Computed values

a-In-Zn-O (cation ratio In:Zn = 1:3), Zn atom (bonded to 4 O; 3.75 Å from the defect) at interstitial H (charge +1; as a hydroxyl; nearest metals Zn at 2.1 Å, Zn at 2.4 Å, In at 2.6 Å, In at 2.7 Å and Zn at 2.7 Å) | r²SCAN (remark: such values missed their lab check; a learned potential made the glass; includes a lasting rearrangement of the glass) | QCC C_Q for Zn-67 15.1 MHz | electric field gradient asymmetry parameter 0.16